Computed values

* monoclinic LiGa(NH2)4 (space group P21): r2SCAN+rVV10 mean phonon frequency (Li) 409 cm-1, mean phonon frequency (Ga) 208 cm-1, mean phonon frequency (N) 510 cm-1, mean phonon frequency (H) 1632 cm-1
* monoclinic Cu8O7 (space group Cm): r2SCAN mean phonon frequency (Cu) 193 cm-1, mean phonon frequency (O) 449 cm-1